| Compound | Symmetry | Theory | Cell volume per atom [A^3/atom] |
|---|---|---|---|
| CaAu2InAl | P4/nmm | DFT (r2SCAN) | 22 |